Computed values

HSE06 (partly with r2SCAN force constants) + T-matrix and Boltzmann transport predicts that a substitutional B impurity at the Si site in beta-silicon nitride (charge -1, defect conc. 1E20 cm-3, w/o free-carrier scattering) (remark: the same calculation in r2SCAN missed its lab check on dopants that give free carriers; the defect's scattering is probably a little low; this method makes the pure crystal's conductivity far too high) has a lattice thermal conductivity at 300 K (perpendicular to c) of 122 W/(m K) and a lattice thermal conductivity at 300 K (along c) of 263 W/(m K).

transition-state theory on r2SCAN+rVV10 gives the reaction HfCp(NMe2)3 → Hf(C5H5)(NMe2)2* + NMe2* (HfCp(NMe2)3 = (cyclopentadienyl)tris(dimethylamido)hafnium) at a full inhibitor layer of 1,3-dimethylimidazol-2-ylidene (bound by IMe → C5H7N2* + ½ H2; 3.4 per nm²) on clean Cu(111) (cell footprint 1.48 nm², gas pressure set to 10 Pa) (remark: not checked against measurements; a surface atom is drawn up, over an unknown barrier; from a constrained structure, not a true saddle; with estimated vibrations) a log10 of the prefactor of the reaction from the adsorbed state in s⁻¹ (250 °C) of 9.8 and a log10 of the rate constant of the reaction from the adsorbed state in s⁻¹ (250 °C) of -26.1.

ωB97M-V without VV10//ωB97X-D3(BJ) gives gaseous MgBr(OH) (name: bromo(hydroxo)magnesium) a dipole moment of 1.89 D.

rev-vdW-DF2 gives B in place of one Al atom in the top plane of the Al-terminated θ-CuAl2(001) surface (B relaxes off the site) (remark: this method missed its lab check on pure metals; reference state: run without spin, though it may be magnetic) a segregation energy (from the like site 4.7 Å deep, negative if this site is favored) of -0.61 eV.

PBEsol predicts that the band of the rock of SiH2 bonded to C and Si (mixed with the motion of the slab's own bonds; one mode per cell) at the reacting site after the step SiH3CH3(g) → SiH2CH3* + H* (at the two atoms of one dimer (bare Si and bare Si)) on clean (2 × 1) Si(001) surface (in-plane cell area of 2.4 nm²) (remark: not checked against measurements; the product may have lower forms) has an infrared intensity (per cell, field normal to the surface) of 0.3 km/mol.

r²SCAN gives Mn at the Σ5 (310)[001] symmetric tilt grain boundary in fcc Rh (substituting for Rh, 1.09 solute atoms per nm²) a shortest Mn-Rh distance of 2.69 Å, a Bader charge of the Mn solute of 0.96 e, an expansion normal to the boundary, relative to the clean one of 0.01 Å and a magnetic moment of the Mn solute of 4.09 μB.

r²SCAN predicts that an interstitial H atom paired with a Hf vacancy in ordered Hf₀.₅Zr₀.₅O₂ [Pc, #7] (ferroelectric orthorhombic phase with alternating (001) planes of Hf and Zr, q = -3) (remark: such values missed their lab check) has an initial-state O 1s binding-energy shift from the perfect crystal (one atom 2.9 Å from the defect's centre) of -1.01 eV, an initial-state O 1s binding-energy shift from the perfect crystal (one atom 3.1 Å from the defect's centre) of -0.40 eV, an initial-state O 1s binding-energy shift from the perfect crystal (one atom 3.3 Å from the defect's centre) of -0.40 eV, an initial-state O 1s binding-energy shift from the perfect crystal (one atom 3.4 Å from the defect's centre) of -0.32 eV and an initial-state O 1s binding-energy shift from the perfect crystal (one atom 3.7 Å from the defect's centre) of -0.40 eV.

RPBE//r2SCAN+rVV10 gives the reaction HF(g) → F(surface) + 1/2 H2(g) on initially bare W(110), after adsorbing 1.2 F per nm² (0.85 nm² cell) (remark: r2SCAN+rVV10 missed its lab check) a mean reaction energy (from zero up to this coverage) of -0.82 eV.